Simulation summary

At the r2SCAN level, IrMgKCl6 (P312, No. 149) shows a 193 nm extinction coefficient of 1.276. According to WC, MnScC2 (P4/nmm, No. 129) has a density of states N(E) averaged over approximately EF ± 0.2 eV of 0.574 states/eV per atom, a spin polarization P close to the Fermi level of 8.87 % and a largest atomic spin magnetic moment of 0.999 μB. At the PBEsol level, α-Al4SiC4 shows an E_f of -0.10 eV per atom. According to PET-OMat-S (machine-learned potential), BiBa2Br (R-3m, No. 166) (-2% biaxial strain in the (0001) plane) has a volume per atom of 44.1 Å³/atom. At the PBEsol level, CaPdAgSn2 (I-4m2) shows an E_f of -0.47 eV per atom. According to LAK, AgCo2Nb (Pm-3m, No. 221) has a theoretical band gap of 0.00 eV. According to r2SCAN, CuMn5 (Cmmm, No. 65) has a D_calc of 6.665 g/cm³, an average nearest-neighbor distance of 2.654 Å, a lattice constant a of 3.921 Å, a unit-cell parameter b of 11.03 Å, a c of 3.896 Å and a mean Cu-site bond distance (CN = 12) of 2.697 Å. According to mBJ, Al2InSb3 (Imm2, No. 44) has a theoretical lowest direct bandgap of 1.405 eV.